{"formula": "As₅Ga₂In₆P₂Te", "sg": "Cm", "case": "closely spaced dopants", "xc": "r2SCAN", "shortest distance between the two Te atoms [Å]": 4.060}
{"formula": "Cu₄K₂Nb₂Se₇Te", "sg": "P1", "case": "middle impurity pair", "xc": "HSE06", "shortest distance between the two Te atoms [Å]": 5.024}
{"formula": "Cu₄Se₇Si₂TeZn₂", "sg": "Cc", "case": "middle impurity pair", "xc": "HSE06", "shortest distance between the two Te atoms [Å]": 5.565}